Simulation summary

Within r2SCAN+rVV10, polar orthorhombic (Pca2_1) Hf₀.₅Zr₀.₅O₂, Gd on 6.25% of cation sites, Ge on 3.12% of cation sites, compensating O vacancies on 1.56% of O sites (zero stress, single Zr₁₅Hf₁₄Gd₂GeO₆₃ SQS, homogeneous polarization switching via the tetragonal phase) is found to have a mean travel of the anions relative to the cations of 0.491 Å and an effective charge of an anion over its travel of -1.97 e.

ZrO₂, tetragonal, S.G. P42/nmc (in-plane cell vectors of the polar phase's (001) plane scaled by -3% biaxial strain, own orientation of lowest energy) was studied in r2SCAN+rVV10 (remark: not checked against measurements), where its mean optical permittivity equals 5.10.

The reaction Hf* + 4 Cl* + 2 PMe3(g) → Hf vacancy + HfCl4(PMe3)2(g) at a top Hf atom (originally bonded to 4 O and 3 Cl) on chlorinated monoclinic HfO2(-111), with 9.2 Cl per nm² (1.31 nm² cell) was studied in rev-vdW-DF2//r2SCAN+rVV10 (remark: not checked against measurements; includes the strain of a crowded layer; may include a rearrangement of the surface), where its overall reaction energy per atom removed equals -1.04 eV.

SiH₃Cl(a) → SiH₃(a) + Cl(a) on the Mo(110) facet was studied in harmonic transition-state theory on optB88-vdW//rev-vdW-DF2 (remark: the same calculation in rev-vdW-DF2 missed its lab check on barriers; it probably has a faster way to split; the saddle is mainly another motion than the bond's breaking), where its log10 of the forward rate constant in s⁻¹ (200 °C) equals 8.7, its log10 of the forward rate constant in s⁻¹ (300 °C) equals 9.3, its log10 of the forward rate constant in s⁻¹ (400 °C) equals 9.8, its log10 of the backward rate constant in s⁻¹ (300 °C, per site at unit coverages) equals 0.7 and its log10 of the reaction probability per collision from the gas (300 °C) equals 0.0.

Within r2SCAN-D4//ωB97X-D3(BJ), electron-impact cracking of Fe(CO)₂(NO) gas to Fe(CO)(NO)⁺ + CO + 2e⁻ (remark: not checked against measurements; a ground state's spin is unsure) is found to have a thermochemical threshold energy at 0 K of 9.31 eV.

substitutional F at the O site in amorphous InGaZnO₄ quenched at 3 K/ps (site average, EF at the conduction-band edge, referenced to ½F₂ and ½O₂) was studied in HISS (remark: a learned potential made the glass; not checked against measurements; some sites trap no further electrons; some of its traps are shallow in r2SCAN, and may ionise in a larger cell), where its formation energy (charge -1) equals 0.47 eV.

An O atom (bonded to 2 In and 1 Zn; 3.98 Å from the defect) at an O vacancy (charge 0; the missing O was bonded to 1 In and 3 Zn; nearest metals In at 1.9 Å, Zn at 2.0 Å, Zn at 2.5 Å, Zn at 2.6 Å and Zn at 3.3 Å) in amorphous indium zinc oxide with an atomic In:Zn ratio of 1:2 was studied in DFT-r2SCAN (remark: not checked against measurements; a learned potential made the glass; the structure isn't a minimum in HSE06; includes a lasting rearrangement of the glass; with the core hole its sign may differ), where its initial-state O 1s binding-energy shift (relative to its element's mean in the defect-free film) equals -0.29 eV and its initial-state O 1s binding-energy shift (relative to the same atom without the defect) equals -0.17 eV.

The Frank partial of vacancy type in Ge (Fd-3m) (Burgers vector 1/3⟨111⟩, line along ⟨110⟩, fault plane (111), lowest core structure found, dipole array with cores 16 Å apart) was studied in dielectric-dependent r2SCAN hybrid on r2SCAN geometries (remark: not checked against measurements; the cell has little or no gap, so it may not be converged; a split core, whose energy depends on the cell; an electronic state is unsure), where its line energy (core, elastic and stacking fault parts) equals 0.891 eV/Å.

Within PBEsol on rescaled r2SCAN geometries, the Cl-P pair (Cl on Cu's site and P on Cu's site) in Cu (Fm-3m) (108-site supercell, 3.65 Å apart, on lattice sites 3.57 Å apart, sharing 4 host neighbours) (remark: the same calculation in r2SCAN missed its lab check on indium's pairs in Cu and Ag) is found to have a binding energy (positive if they attract) of 0.105 eV.

Within transition-state theory on rev-vdW-DF2//r2SCAN+rVV10, the reaction Si4H10(g) → Si2H5* + Si2H5* (dissociative adsorption) at two bonded surface atoms (bare Si and bare Si) on otherwise H-passivated Si(110) surface (A = 1.25 nm² per surface cell) (remark: r2SCAN+rVV10 missed its lab check on barriers; a lower path may exist; crowded by its periodic images) is found to have a log10 of the rate constant of crossing the barrier in s⁻¹ (from the adsorbed state, 400 °C) of 9.0, a log10 of the rate constant of crossing the barrier in s⁻¹ (from the adsorbed state, 600 °C) of 9.9, a log10 of the rate constant of crossing the barrier in s⁻¹ (from the adsorbed state, 800 °C) of 10.4 and a log10 of the rate constant of crossing the barrier in s⁻¹ (from the adsorbed state, 1000 °C) of 10.8.

A Si atom (bonded to 4 O at 1.61 to 1.64 Å; 4.6 Å into the amorphous SiO2 from the interface) in a stack of SiO2 on 3C-SiC(001) was studied in DFT-HSE06 (remark: one small model of the interface), where its intrinsic-atomic-orbital (IAO) charge of Si (ground state) equals 1.83 e.

Within r2SCAN+rVV10, Mo(CO)₆ on θ-TaN(0001), clean Ta-terminated slab (not dissociated, surface concentration 1.12E14 cm-2) (remark: this method missed its lab check; the program warned about an electronic state; partly dissociated, with a bond stretched by over 18%; the surface is metastable, as it has a lower form; at best metastable, as a reacted form is lower in r2SCAN+rVV10) is found to have an adsorption energy (negative if bound) of -8.37 eV.

Within r2SCAN+rVV10, one Y adatom on unsupported graphene with a four-atom hole (a C and its three first neighbours) whose 6 dangling bonds are each passivated by one H (at its adsorption site) (remark: this method missed its lab check) is found to have a distance from the sheet's mid-plane of 0.15 Å.

Within rev-vdW-DF2, an ordered monolayer of the phosphonic acid C11H23O3P (R-PO(OH)2 → RPO3H* + H*, R = undec-10-enyl, H* on a surface anion) on α-Al₂O₃ (surface orientation (0001), no adsorbates) (coverage 3.41 molecules nm⁻², 2 per surface cell) (remark: this kind of calculation missed its lab check; such tilts were far too large; protons moved, so the layer isn't quite the equation's product; includes a rearrangement of the surface) is found to have a mean tilt of the tails from the surface normal of 50.5 degrees.

Within ωB97M-V//ωB97X-D3(BJ), ion-pair production of [NF]⁺ and [NF]⁻ from N₂F₂ by electron impact in the gas phase (parent molecule: difluorodiazene) (remark: not checked against measurements) is found to have a thermochemical threshold energy at 0 K of 15.89 eV.

gaseous AlCl2(NEtMe) (name: dichloro(ethylmethylamido)aluminium) was studied in B2GP-PLYP-D3(BJ)//ωB97X-D3(BJ) (remark: not checked against measurements), where its adiabatic ionization energy equals 8.31 eV, its adiabatic electron affinity equals 0.65 eV and its anion vertical detachment energy equals 1.78 eV.

An Al atom (bonded to C and 2 Cl, and to O of the surface) of intact adsorbed AlMeCl2 on α-cristobalite SiO2(101) with 4.9 single silanols per nm² (coverage 0.61 per nm²) was studied in r2SCAN ΔSCF on r2SCAN+rVV10 geometries (remark: not checked against measurements), where its core-level Al 2p3/2 binding-energy shift (relative to Al bonded to C and 2 Cl in gaseous AlMeCl2) equals -1.32 eV, its initial-state part of the Al 2p3/2 shift (relative to Al bonded to C and 2 Cl in gaseous AlMeCl2) equals -0.59 eV and its final-state (screening) part of the Al 2p3/2 shift (relative to Al bonded to C and 2 Cl in gaseous AlMeCl2) equals -0.73 eV.

Within CCSD(T)//ωB97X-D3(BJ), the addition channel of the gas-phase MoOCl₄ + BCl₃ reaction leading to Mo(BCl₂O)Cl₅ (remark: not checked against measurements; its basis overbinds saddles with such heavy atoms, so the barrier is probably too low) is found to have a transition-state enthalpy at 298 K (relative to the separated reactants, singlet path, step 2 of 2) of 52.2 kJ/mol.

Within transition-state theory on r2SCAN+rVV10, the reaction Ru(EtCp)2 → C14H17Ru* + H* (by C-H scission; Ru(EtCp)2 = bis(ethylcyclopentadienyl)ruthenium) at a full inhibitor layer of benzenethiol (bound by PhSH → C6H5* + S* + ½ H2; 1.9 per nm²), less one molecule per cell, on clean (0001) surface of ruthenium (lateral cell area 1.57 nm², under 10 Pa of gas) (remark: not checked against measurements; an unconfirmed saddle; no path to this product was searched; the inhibitors move aside, over an unknown barrier; with estimated vibrations) is found to have a log10 of the reverse rate constant in s⁻¹ (250 °C) of -0.1.

Within harmonic transition-state theory on optB88-vdW//rev-vdW-DF2, F atom transfer from adsorbed SiF₃ to the Si-terminated TaSi₂(101̄2) surface, leaving SiF₂* (remark: the same calculation in rev-vdW-DF2 missed its lab check on barriers) is found to have a log10 of the forward rate constant in s⁻¹ (200 °C) of 8.8, a log10 of the forward rate constant in s⁻¹ (300 °C) of 9.6 and a log10 of the forward rate constant in s⁻¹ (400 °C) of 10.3.

Within r2SCAN-D4//ωB97X-D3(BJ), the gas-phase dissociative electron attachment e⁻ + MoMeF → MoMe⁻ + F (remark: not checked against measurements) is found to have a thermochemical threshold energy at 0 K of 4.83 eV.

Within DFT-HSE06, F on O's site next to a vacancy of Ga in beta-Ga2O3 (C2/m) (charge 0, spin 1, on the Ga site with 4 O at a mean 1.84 Å and the O site with 3 Ga at a mean 1.91 Å, about C1 symmetry, nucleus: O with 2 Ga at 1.98 Å, with the most spin) is found to have an isotropic ¹⁷O hyperfine coupling a of -22.7 MHz, an axial ¹⁷O hyperfine coupling b (A∥ = a + 2b) of -67.9 MHz, a quadrupole coupling eQVzz/h of ¹⁷O of -14.8 MHz, a field-gradient asymmetry η of 0.30, a net spin on the atom (in its Voronoi cell) of 0.940 electrons and a net s spin on the atom (in its PAW sphere) of 0.013 electrons.

Within DFT-r2SCAN, an O atom (bonded to 4 Zn; to 3 Zn without the defect; 2.50 Å from the defect) at interstitial H (charge -1; as H on metal; nearest metals Zn at 1.7 Å, In at 1.9 Å, Zn at 2.5 Å, In at 2.9 Å and Zn at 3.2 Å) in non-crystalline In–Ga–Zn oxide with [In]:[Ga]:[Zn] = 1:1:4 (remark: not checked against measurements; a learned potential made the glass; usually not the lowest form at this charge; without the cell's charged background, about 0.2 eV higher per unit of positive charge; with the core hole its sign may differ) is found to have an initial-state O 1s binding-energy shift (relative to its element's mean in the defect-free film) of -0.06 eV and an initial-state O 1s binding-energy shift (relative to the same atom without the defect) of 0.23 eV.

Within DFT-r2SCAN, cleavage on the (110) plane of AlAs (F-43m) (cut between atomic planes 2.01 Å apart, with Al and As outermost on both sides) is found to have a density of broken bonds of 8.8 per nm² and a longitudinal elastic stiffness along the plane's normal of 145 GPa.

Within PBE0-D3(BJ), the gas-phase reaction Ga(dmap) → Ga + dmap (dmap: 1-dimethylamino-2-propoxo) (remark: not checked against measurements) is found to have a bond dissociation enthalpy at 298 K of 407.5 kJ/mol and a reaction entropy at 298 K and 1 bar of 138 J/(mol K).

LiRhAl₂ (No. 225) (r²SCAN geometry) was studied in HSE06 + Boltzmann transport with a constant mean free path (remark: not checked against measurements), where its transverse orbital magnetoresistance Δρ/ρ (averaged over three axes, with field times mean free path at 100 T nm) equals 0.37 %, its transverse orbital magnetoresistance Δρ/ρ (averaged over three axes, with field times mean free path at 1000 T nm) equals 14 %, its longitudinal orbital magnetoresistance Δρ/ρ (averaged over three axes, with field times mean free path at 100 T nm) equals 0.22 % and its longitudinal orbital magnetoresistance Δρ/ρ (averaged over three axes, with field times mean free path at 1000 T nm) equals 9.3 %.

A Sc-for-Si substitution in beta-Si₃N₄ (charge state -1) was studied in DFT-r2SCAN, where its on-site force constant of Sc (softest direction) equals 20.2 eV/Å², its on-site force constant of Sc (intermediate direction) equals 25.2 eV/Å² and its on-site force constant of Sc (stiffest direction) equals 30.8 eV/Å².

Within RPBE on rescaled r2SCAN geometries, a free-standing (100) nanofilm (thickness 0.49 nm) of Ni₂Si (No. 62) (12 atomic planes, both surfaces truncated at the Ni plane 0.63 Å above the next Ni plane) is found to have a density of states at the Fermi level of 0.834 states/(eV atom).

the gas-phase dissociative ionization e⁻ + GaH(NEtMe) → Ga(NEtMe)⁺ + H + 2 e⁻ was studied in PBE0-D3(BJ)//ωB97X-D3(BJ) (remark: not checked against measurements), where its thermochemical threshold energy at 0 K equals 8.50 eV.

gaseous SnOBr2 (name: dibromooxotin) was studied in ωB97X-D3(BJ), where its Sn-O distance equals 1.809 Å, its Sn-Br distance (center to ligand) equals 2.421 Å, its Br-Sn-Br angle equals 105 degrees and its Br-Sn-O angle equals 128 degrees.

Within ωB97M-V/SMD//B3LYP-D4 with no outer waters, aqueous [MoOF4(H2O)]⁻ (distorted octahedral, doublet) is found to have a HOMO energy of -8.542 eV, a LUMO energy (may be a diffuse state) of 0.509 eV, a continuum solvation energy of -265.9 kJ/mol and a dipole moment (about the center of mass) of 5.07 D.

Within ωB97M-V/SMD//B3LYP-D4, the aqueous cleavage of the In-O bond of In(OH)2(H2O)-OSn(OH)3 (a cluster model of an oxide of In, Ga, Zn or Sn, such as IGZO or ITO) by HCl (route starting with metal binding of the new group, in 1 M pre-associated etchant with 3 extra explicit solvent waters) (remark: this method missed its lab check; the metal has fewer neighbors than in many solids, so may react far more easily than its film; the metal may hold too few waters; ωB97M-V's barriers on metals are below measured ones; forms with a further bridge, which can be much lower, were left out) is found to have a Gibbs energy barrier at 25 °C (largest rise from the reactants or any minimum reached first) of 46.6 kJ/mol and a log10 of the Eyring rate per bond in s⁻¹ (25 °C, 1 mol/L of preassociated etchant) of 4.6.